Relaxed structures from a DFT study of Fe on Zn's site at the Se core of the 30° Shockley partial in ZnSe (F-43m)

They can include metastable forms and reference structures, such as a clean host or a free molecule. Learned potentials proposed many of the starting structures, and made any amorphous part.

The defect in the dipole's cell (FeSe288Zn287, charge +3, net moment 5 μB), relaxed in r2SCAN:
576
Lattice="21.4935 -19.6491 0.9503 20.2659 19.6491 -1.1305 0 0 16.0278" pbc="T T T"
Zn 27.231 10.24 -0.517
Se 27.233 12.681 -0.476
Se 15.677 6.102 -0.389
Se 22.658 6.134 -0.351
Zn 24.953 6.971 -0.412
Se 17.98 9.379 -0.38
Se 24.931 9.413 -0.428
Zn 13.329 10.18 -0.445
Zn 20.295 10.204 -0.375
Se 13.356 12.65 -0.438
Se 20.308 12.658 -0.351
Zn 15.686 13.459 -0.364
Zn 22.617 13.487 -0.38
Zn 22.728 3.69 -0.271
Zn 18 6.926 -0.348
Se 22.654 15.941 -0.307
Zn 18.073 16.759 -0.267
Se 25.246 -0.42 -0.072
Zn 13.893 0.423 -0.064
Zn 20.649 0.414 -0.076
Zn 27.494 0.465 -0.096
Se 18.364 -0.424 -0.047
Zn 18.502 -2.875 0.097
Zn 25.433 -2.877 0.118
Se 16.211 -3.72 0.182
Se 30.207 -3.625 0.229
Zn 30.188 -6.125 0.319
Zn 11.629 -3.115 0.305
Se 13.947 -7.019 0.378
Zn 9.287 -6.211 0.543
Se 9.304 -3.763 0.603
Zn 32.56 -2.914 0.574
Se 37.235 -3.725 0.662
Zn 4.691 -2.875 0.773
Se 39.701 -0.428 0.807
Se 4.781 -0.418 0.915
Se 32.775 -0.419 0.86
Fe 9.536 0.302 0.916
Zn 37.417 0.414 0.858
Zn 2.499 0.444 0.968
Se 37.581 2.863 1.062
Zn 5.082 3.707 1.183
Zn 33.081 3.79 1.206
Se 9.829 2.712 1.267
Se 33.063 6.207 1.278
Zn 30.746 0.668 1.404
Zn 7.499 6.913 1.368
Se 30.752 3.033 1.453
Se 12.158 6.036 1.514
Zn 28.408 7.024 1.461
Se 28.404 9.454 1.474
Zn 26.076 13.487 1.543
Zn 12.234 3.565 1.573
Se 26.127 6.162 1.588
Zn 14.486 6.889 1.605
Se 14.488 9.355 1.566
Se 21.461 9.395 1.626
Zn 16.812 10.182 1.622
Zn 23.767 10.222 1.584
Se 16.837 12.644 1.64
Se 23.77 12.67 1.612
Se 16.947 2.847 1.712
Se 23.896 2.861 1.743
Zn 19.258 3.673 1.739
Zn 26.161 3.725 1.661
Se 19.179 6.121 1.66
Zn 21.487 6.946 1.651
Zn 19.156 13.472 1.658
Se 19.209 15.931 1.73
Zn 21.523 16.774 1.711
Se 21.796 -0.417 1.944
Se 28.708 -0.406 1.934
Zn 17.175 0.41 1.923
Zn 24.078 0.419 1.919
Se 14.881 -0.442 1.977
Se 24.24 -16.762 2.103
Zn 19.633 -15.943 2.133
Se 19.646 -3.685 2.115
Se 26.64 -3.669 2.144
Zn 21.949 -2.868 2.09
Se 19.696 -13.493 2.211
Se 26.649 -13.493 2.209
Zn 22.014 -12.665 2.184
Se 22.037 -10.211 2.21
Zn 24.356 -9.398 2.217
Se 24.353 -6.937 2.188
Zn 19.704 -6.138 2.189
Zn 26.674 -6.141 2.23
Zn 15.027 -2.897 2.158
Zn 28.965 -2.892 2.189
Zn 15.123 -12.662 2.304
Se 29.017 -10.261 2.298
Zn 17.42 -9.405 2.261
Se 17.396 -6.957 2.254
Se 31.356 -6.957 2.341
Se 12.749 -3.753 2.337
Se 15.11 -10.228 2.355
Zn 31.336 -9.44 2.389
Zn 12.764 -6.198 2.369
Zn 10.456 -9.407 2.49
Se 10.446 -6.968 2.541
Zn 33.692 -6.181 2.51
Se 33.74 -3.702 2.579
Zn 8.14 -2.934 2.623
Se 5.832 -3.714 2.745
Zn 36.092 -2.904 2.669
Se 8.206 -0.496 2.659
Se 36.245 -0.437 2.85
Zn 40.847 0.421 2.827
Zn 5.951 0.448 2.895
Zn 33.999 0.461 2.885
Se 1.377 -0.415 2.962
Zn 36.476 3.714 3.081
Se 6.276 2.863 3.174
Se 34.152 2.889 3.188
Zn 8.666 3.528 3.336
Zn 31.907 7.021 3.297
Se 8.677 6.025 3.359
Zn 29.553 3.827 3.472
Se 29.586 6.238 3.452
Zn 10.99 6.89 3.501
Se 11.005 9.365 3.453
Zn 27.234 10.251 3.49
Se 27.235 12.691 3.532
Se 13.434 2.809 3.618
Se 15.685 6.107 3.618
Zn 24.954 6.974 3.596
Se 17.986 9.384 3.627
Se 24.935 9.416 3.58
Zn 13.33 10.183 3.561
Zn 20.301 10.209 3.632
Se 13.357 12.653 3.568
Zn 15.687 13.462 3.644
Zn 22.625 13.494 3.626
Se 11.388 -0.508 3.729
Se 27.332 2.893 3.671
Zn 15.751 3.655 3.696
Zn 22.724 3.689 3.737
Se 22.66 6.134 3.657
Zn 18.004 6.93 3.657
Se 20.315 12.663 3.655
Se 22.671 15.948 3.697
Zn 18.076 16.759 3.744
Se 20.432 2.856 3.758
Se 18.319 -0.417 3.942
Se 25.247 -0.418 3.943
Zn 13.631 0.36 3.943
Zn 20.613 0.413 3.924
Zn 27.494 0.468 3.915
Se 20.766 -16.777 4.128
Zn 23.086 -15.935 4.109
Se 23.123 -3.678 4.109
Zn 18.465 -2.866 4.103
Zn 25.434 -2.876 4.128
Se 23.165 -13.484 4.182
Zn 18.561 -12.666 4.225
Zn 25.486 -12.663 4.205
Se 25.525 -10.206 4.223
Zn 20.882 -9.399 4.217
Se 20.864 -6.944 4.197
Se 27.866 -6.936 4.243
Zn 23.178 -6.136 4.187
Se 16.166 -3.686 4.18
Se 30.209 -3.625 4.235
Se 16.245 -13.492 4.299
Se 18.567 -10.217 4.262
Zn 27.854 -9.41 4.281
Zn 16.225 -6.137 4.252
Zn 30.19 -6.125 4.324
Zn 11.547 -2.854 4.317
Zn 13.944 -9.407 4.361
Se 13.922 -6.966 4.371
Se 11.624 -10.197 4.478
Zn 9.275 -6.145 4.557
Se 9.264 -3.704 4.629
Zn 32.561 -2.914 4.58
Se 37.237 -3.723 4.67
Zn 4.713 -2.864 4.773
Se 39.704 -0.429 4.825
Se 4.837 -0.405 4.892
Se 32.775 -0.418 4.866
Zn 37.42 0.411 4.87
Zn 2.545 0.437 4.96
Se 37.585 2.859 5.069
Zn 5.089 3.711 5.17
Zn 33.083 3.798 5.212
Se 33.063 6.218 5.284
Zn 7.502 6.931 5.329
Zn 30.749 0.674 5.411
Se 9.903 2.787 5.379
Se 30.754 3.04 5.46
Se 12.186 6.105 5.526
Zn 28.407 7.029 5.468
Se 28.403 9.46 5.482
Zn 26.082 13.508 5.547
Zn 12.214 3.647 5.568
Se 26.126 6.163 5.596
Zn 14.511 6.922 5.609
Se 14.503 9.382 5.574
Se 21.466 9.4 5.633
Zn 16.825 10.198 5.628
Zn 23.771 10.23 5.59
Se 16.847 12.657 5.647
Se 23.778 12.679 5.619
Zn 10.249 0.326 5.684
Se 16.945 2.855 5.722
Zn 19.253 3.677 5.747
Zn 26.157 3.726 5.669
Se 19.181 6.126 5.668
Zn 21.489 6.95 5.658
Zn 19.167 13.481 5.664
Se 19.225 15.939 5.737
Zn 21.544 16.782 5.717
Se 23.89 2.86 5.751
Se 21.769 -0.415 5.948
Se 28.713 -0.404 5.941
Zn 17.133 0.412 5.916
Zn 24.057 0.417 5.925
Se 14.841 -0.416 5.962
Se 24.25 -16.763 6.099
Zn 19.637 -15.946 6.142
Se 19.623 -3.677 6.119
Se 26.645 -3.668 6.15
Zn 21.931 -2.866 6.095
Se 19.702 -13.496 6.217
Se 26.653 -13.486 6.2
Zn 22.018 -12.667 6.192
Se 22.044 -10.213 6.216
Zn 24.361 -9.399 6.224
Se 24.359 -6.939 6.194
Zn 19.693 -6.13 6.196
Zn 26.678 -6.14 6.234
Zn 14.982 -2.86 6.167
Zn 28.969 -2.89 6.195
Zn 15.118 -12.634 6.311
Se 29.018 -10.246 6.287
Zn 17.413 -9.388 6.267
Se 31.359 -6.953 6.346
Se 17.38 -6.938 6.258
Se 12.698 -3.702 6.313
Se 15.097 -10.194 6.362
Zn 31.341 -9.436 6.392
Zn 12.745 -6.142 6.367
Zn 10.452 -9.39 6.492
Se 10.438 -6.952 6.539
Zn 33.694 -6.179 6.517
Se 33.741 -3.7 6.586
Zn 36.093 -2.904 6.677
Zn 8.133 -2.846 6.667
Se 5.84 -3.693 6.757
Zn 40.879 0.418 6.833
Se 8.208 -0.408 6.855
Se 36.243 -0.437 6.858
Zn 5.964 0.486 6.892
Zn 33.998 0.462 6.891
Se 1.418 -0.408 6.969
Zn 36.477 3.713 7.083
Se 6.265 2.911 7.17
Se 34.153 2.89 7.192
Zn 8.638 3.682 7.284
Zn 31.908 7.032 7.303
Se 8.661 6.137 7.355
Zn 29.554 3.831 7.478
Se 29.588 6.243 7.458
Zn 10.998 6.917 7.51
Se 11.011 9.389 7.466
Zn 27.233 10.257 7.498
Se 27.233 12.698 7.539
Se 13.446 2.854 7.616
Se 15.692 6.125 7.628
Zn 24.951 6.975 7.603
Se 17.991 9.392 7.635
Se 24.935 9.419 7.587
Zn 13.337 10.193 7.571
Zn 20.306 10.215 7.639
Se 13.363 12.662 7.577
Zn 22.632 13.502 7.632
Se 27.333 2.895 7.676
Zn 15.761 3.678 7.705
Zn 22.717 3.687 7.746
Se 22.657 6.133 7.665
Zn 18.011 6.939 7.665
Se 20.322 12.669 7.663
Zn 15.693 13.467 7.651
Se 22.686 15.957 7.708
Zn 18.082 16.762 7.748
Se 20.423 2.854 7.768
Se 11.461 -0.437 7.864
Se 25.247 -0.42 7.939
Zn 20.58 0.408 7.932
Zn 27.493 0.469 7.917
Se 18.275 -0.412 7.954
Zn 13.701 0.433 7.962
Se 20.776 -16.778 8.133
Zn 23.097 -15.94 8.11
Se 23.123 -3.68 8.105
Zn 18.44 -2.86 8.108
Zn 25.434 -2.877 8.131
Se 23.173 -13.487 8.187
Zn 18.564 -12.667 8.227
Zn 25.496 -12.668 8.207
Se 25.53 -10.208 8.229
Zn 20.886 -9.4 8.22
Se 20.867 -6.947 8.194
Se 27.868 -6.934 8.248
Zn 23.18 -6.137 8.189
Se 16.131 -3.669 8.188
Se 30.211 -3.623 8.241
Se 16.247 -13.493 8.293
Se 18.571 -10.218 8.256
Zn 27.856 -9.408 8.28
Zn 16.208 -6.122 8.258
Zn 30.192 -6.122 8.329
Zn 11.528 -2.837 8.303
Zn 13.932 -9.364 8.37
Se 13.892 -6.913 8.387
Se 11.622 -10.184 8.481
Zn 9.277 -6.153 8.559
Se 9.271 -3.711 8.635
Zn 32.562 -2.912 8.587
Se 37.242 -3.719 8.677
Zn 4.728 -2.845 8.78
Se 39.711 -0.426 8.824
Se 4.88 -0.387 8.921
Se 32.775 -0.416 8.872
Zn 9.425 0.423 8.903
Zn 37.425 0.414 8.872
Zn 2.578 0.435 8.985
Se 37.587 2.862 9.073
Zn 5.083 3.715 9.171
Zn 33.082 3.794 9.216
Se 9.786 2.84 9.31
Se 33.064 6.212 9.284
Zn 7.485 6.969 9.343
Zn 30.745 0.671 9.414
Se 30.753 3.037 9.464
Zn 12.152 3.587 9.537
Se 12.163 6.063 9.536
Zn 28.409 7.032 9.474
Se 28.407 9.463 9.488
Se 26.128 6.164 9.602
Zn 14.488 6.901 9.617
Se 14.495 9.366 9.583
Se 21.465 9.398 9.641
Zn 16.818 10.189 9.635
Zn 23.771 10.232 9.597
Se 23.782 12.683 9.627
Zn 26.086 13.515 9.555
Se 16.931 2.845 9.735
Zn 26.159 3.727 9.674
Se 19.176 6.119 9.677
Zn 21.485 6.948 9.666
Se 16.845 12.65 9.654
Zn 19.165 13.478 9.671
Se 19.222 15.936 9.744
Zn 21.54 16.779 9.721
Se 23.894 2.86 9.755
Zn 19.246 3.669 9.76
Se 21.783 -0.42 9.932
Se 28.71 -0.405 9.945
Zn 17.099 0.401 9.949
Zn 24.067 0.417 9.922
Se 14.774 -0.416 10.044
Se 24.249 -16.761 10.109
Zn 19.641 -15.946 10.144
Se 19.632 -3.685 10.104
Zn 21.938 -2.87 10.093
Se 19.704 -13.495 10.221
Se 26.65 -13.481 10.215
Zn 22.022 -12.668 10.195
Se 22.045 -10.214 10.221
Zn 24.363 -9.4 10.229
Se 17.389 -6.952 10.241
Se 24.359 -6.94 10.2
Zn 19.699 -6.138 10.192
Zn 26.679 -6.143 10.241
Se 26.644 -3.67 10.155
Zn 14.972 -2.865 10.194
Zn 28.967 -2.891 10.201
Zn 15.122 -12.649 10.304
Se 15.106 -10.212 10.337
Se 29.013 -10.218 10.302
Zn 17.421 -9.4 10.263
Zn 31.341 -9.423 10.402
Se 31.359 -6.943 10.356
Zn 12.723 -6.079 10.395
Se 12.642 -3.6 10.39
Zn 10.458 -9.389 10.501
Zn 33.696 -6.174 10.525
Se 10.438 -6.946 10.551
Se 33.742 -3.696 10.593
Zn 8.176 -2.888 10.678
Zn 36.095 -2.901 10.682
Se 5.861 -3.68 10.77
Zn 40.872 0.42 10.837
Se 8.359 -0.427 10.917
Se 36.245 -0.434 10.861
Zn 6.044 0.441 10.934
Zn 33.998 0.462 10.896
Se 1.409 -0.411 10.969
Zn 36.478 3.713 11.088
Se 6.247 2.885 11.18
Se 34.153 2.889 11.198
Zn 8.582 3.7 11.267
Zn 31.907 7.014 11.306
Se 8.647 6.147 11.361
Zn 29.553 3.824 11.484
Se 29.585 6.235 11.463
Zn 10.989 6.913 11.51
Se 11.007 9.384 11.471
Zn 27.23 10.245 11.503
Se 27.225 12.687 11.549
Se 13.374 2.772 11.63
Se 15.667 6.087 11.635
Zn 24.952 6.972 11.609
Se 17.98 9.374 11.641
Se 24.931 9.415 11.593
Zn 13.333 10.19 11.576
Zn 20.296 10.205 11.645
Se 13.36 12.658 11.583
Zn 22.626 13.495 11.639
Se 27.331 2.891 11.682
Zn 15.72 3.634 11.71
Se 22.658 6.133 11.671
Zn 17.991 6.918 11.671
Se 20.315 12.661 11.669
Zn 15.69 13.464 11.657
Se 22.676 15.951 11.714
Se 20.433 2.853 11.771
Zn 22.726 3.689 11.75
Zn 18.077 16.76 11.753
Se 18.338 -0.427 11.926
Se 25.245 -0.422 11.945
Zn 20.628 0.41 11.921
Zn 27.492 0.466 11.923
Se 20.772 -16.776 12.141
Zn 23.093 -15.938 12.116
Se 23.122 -3.68 12.109
Zn 18.476 -2.876 12.103
Zn 25.434 -2.879 12.137
Zn 13.789 0.419 12.137
Se 23.17 -13.485 12.196
Zn 18.563 -12.669 12.232
Zn 25.492 -12.664 12.218
Se 25.527 -10.206 12.24
Zn 20.884 -9.402 12.225
Se 20.865 -6.947 12.199
Zn 23.179 -6.139 12.196
Se 16.178 -3.711 12.16
Se 30.209 -3.622 12.25
Se 16.245 -13.493 12.297
Se 18.569 -10.22 12.262
Zn 13.945 -9.424 12.347
Zn 27.853 -9.405 12.302
Se 13.924 -6.982 12.335
Se 27.866 -6.931 12.262
Zn 16.232 -6.163 12.251
Zn 30.19 -6.121 12.34
Se 11.624 -10.205 12.482
Zn 11.567 -3.028 12.528
Zn 9.271 -6.191 12.579
Zn 32.561 -2.912 12.595
Se 9.259 -3.742 12.678
Se 37.238 -3.721 12.683
Zn 4.716 -2.856 12.787
Se 39.704 -0.427 12.826
Se 4.863 -0.398 12.919
Se 32.775 -0.417 12.878
Zn 37.419 0.414 12.878
Zn 2.56 0.435 12.978
Zn 9.312 0.469 12.988
Se 37.585 2.863 13.081
Zn 5.071 3.709 13.181
Zn 33.081 3.791 13.224
Se 11.536 -0.585 13.25
Se 9.766 2.857 13.288
Se 33.062 6.209 13.294
Zn 30.745 0.669 13.422
Zn 7.486 6.945 13.371
Se 30.752 3.034 13.471
Se 12.155 6.059 13.537
Zn 28.405 7.016 13.481
Se 28.398 9.444 13.494
Zn 12.154 3.592 13.57
Se 26.123 6.157 13.608
Zn 14.484 6.895 13.624
Se 14.491 9.359 13.587
Se 21.461 9.397 13.647
Zn 16.813 10.183 13.64
Zn 23.767 10.225 13.604
Se 23.773 12.675 13.635
Zn 26.077 13.497 13.567
Se 16.949 2.843 13.731
Zn 26.159 3.721 13.681
Se 19.177 6.123 13.682
Zn 21.486 6.948 13.672
Se 16.839 12.645 13.66
Zn 19.159 13.474 13.676
Se 19.213 15.933 13.749
Zn 21.529 16.777 13.726
Se 23.894 2.858 13.762
Zn 19.26 3.679 13.759
Se 21.786 -0.418 13.948
Zn 17.284 0.419 13.945
Zn 24.07 0.415 13.932
Se 15.026 -0.485 14.024
Se 28.708 -0.406 13.953
Se 24.239 -16.764 14.118
Se 19.639 -3.687 14.116
Zn 21.944 -2.869 14.101
Zn 19.638 -15.944 14.153
Se 19.7 -13.494 14.229
Se 26.647 -13.489 14.224
Zn 22.018 -12.667 14.204
Se 22.041 -10.213 14.23
Zn 24.36 -9.4 14.24
Se 24.356 -6.939 14.209
Zn 19.701 -6.14 14.201
Se 26.641 -3.67 14.164
Zn 15.082 -2.948 14.195
Zn 28.965 -2.892 14.209
Zn 15.121 -12.654 14.313
Se 15.102 -10.217 14.35
Se 29.013 -10.237 14.318
Zn 17.417 -9.407 14.272
Se 17.391 -6.959 14.255
Zn 26.676 -6.143 14.253
Zn 31.338 -9.434 14.411
Se 31.357 -6.952 14.364
Zn 12.791 -6.325 14.392
Se 12.832 -3.894 14.381
Zn 10.452 -9.437 14.507
Zn 33.693 -6.179 14.532
Se 10.449 -7.002 14.551
Se 33.74 -3.7 14.6
Zn 8.128 -2.895 14.699
Zn 36.092 -2.903 14.69
Se 5.831 -3.699 14.781
Zn 40.859 0.42 14.84
Se 36.243 -0.436 14.868
Zn 33.996 0.46 14.905
Se 1.395 -0.412 14.966
Se 8.193 -0.418 14.951
Zn 5.908 0.449 14.978
Zn 36.475 3.712 15.097
Se 6.224 2.88 15.196
Se 34.151 2.888 15.207
Zn 8.579 3.635 15.292
Zn 31.906 7.008 15.319
Se 8.652 6.09 15.387
Zn 29.554 3.821 15.493
Se 29.585 6.231 15.472
Zn 10.986 6.892 15.524
Se 11.003 9.366 15.479
Se 13.429 2.799 15.614
Se 11.624 -0.633 15.721
Se 27.331 2.89 15.69
Zn 15.761 3.656 15.714
Se 20.436 2.855 15.777
Se 20.769 -16.777 16.15
Zn 23.09 -15.937 16.129
Se 23.122 -3.678 16.121
Se 23.167 -13.485 16.205
Zn 18.56 -12.669 16.242
Zn 25.491 -12.671 16.23
Se 25.525 -10.211 16.249
Zn 20.88 -9.401 16.234
Se 20.863 -6.946 16.21
Zn 23.177 -6.136 16.204
Se 16.243 -13.494 16.308
Se 18.565 -10.219 16.274
Zn 27.853 -9.416 16.315
Se 27.865 -6.94 16.271
Zn 16.243 -6.171 16.274
Zn 13.954 -9.454 16.385
Se 11.624 -10.211 16.499
